monoclinic ZrO2 in P21/c, Ga on Zr's site next to Nb on Zr's site, charge +1, spin 1/2, about C1 symmetry, nucleus: Ga with 6 O at 1.91 to 2.15 Å, part of the defect, 2.15 Å from the atom with the most spin by r2SCAN on HSE06 geometries (remark: a lower, rearranged state exists; the isotropic part lacks core polarization; in a test radical the isotropic part was over 25% off the all-electron value) -> isotropic hf interaction constant a of ⁶⁹Ga -45.5 MHz, dipolar hyperfine coupling T(⁶⁹Ga) (A∥ = A_iso + 2T) -0.98 MHz
wurtzite GaN in P63mc, In on Ga's site next to a vacancy of N, charge 0, spin 1/2, about Cs symmetry, nucleus: Ga with 4 N at 1.93 to 1.95 Å, 3.14 Å from the atom with the most spin by hybrid DFT (HSE06) (remark: the isotropic part lacks core polarization) -> isotropic hf interaction constant a of ⁶⁹Ga 72.2 MHz, dipolar hyperfine coupling T(⁶⁹Ga) (A∥ = A_iso + 2T) 4.91 MHz
monoclinic Ga2O3, Be at the Ga position (Be(Ga)), charge +1, spin 1, on the Ga site with 4 O at a mean 1.84 Å, about C1 symmetry, nucleus: Ga with 6 O at 1.91 to 2.13 Å, 4.25 Å from the atom with the most spin by DD-PBE0 on HSE06 geometries (remark: a lower, rearranged state exists; the isotropic part lacks core polarization) -> isotropic hf interaction constant a of ⁶⁹Ga -15.7 MHz, dipolar hyperfine coupling T(⁶⁹Ga) (A∥ = A_iso + 2T) -0.17 MHz
GaAs, Fe interstitial (Fe(i)), charge +2, spin 2, about C3v symmetry, nucleus: Ga with 4 As at 2.43 to 2.54 Å and 1 Fe at 2.86 Å, 2.86 Å from the atom with the most spin, mean of 3 alike by r2SCAN on HSE06 geometries (remark: the isotropic part lacks core polarization; in a test radical the isotropic part was over 25% off the all-electron value) -> isotropic hf interaction constant a of ⁶⁹Ga 0.77 MHz, dipolar hyperfine coupling T(⁶⁹Ga) (A∥ = A_iso + 2T) 2.48 MHz
GaP, vacancy-Zn pair (V(P)–Zn(Ga)), charge +1, spin 1/2, about C3v symmetry, nucleus: Ga with 4 P at 2.36 to 2.39 Å, 3.7 Å from the atom with the most spin, mean of 3 alike by r2SCAN on HSE06 geometries (remark: this charge is never the stable one; the isotropic part lacks core polarization; in a test radical the isotropic part was over 25% off the all-electron value) -> isotropic hf interaction constant a of ⁶⁹Ga 22.1 MHz, dipolar hyperfine coupling T(⁶⁹Ga) (A∥ = A_iso + 2T) 2.19 MHz
ordered Hf0.5Zr0.5O2 in #7, Ga-Ga pair (Ga(Hf)–Ga(Hf)), polar orthorhombic phase, Hf and Zr in alternate (001) planes, charge -1, spin 1/2, about C1 symmetry, nucleus: Ga with 6 O at 1.90 to 2.16 Å, part of the defect, 1.9 Å from the atom with the most spin by hybrid DFT (HSE06) (remark: this charge is never the stable one; the isotropic part lacks core polarization) -> isotropic hf interaction constant a of ⁶⁹Ga -114 MHz, dipolar hyperfine coupling T(⁶⁹Ga) (A∥ = A_iso + 2T) 1.03 MHz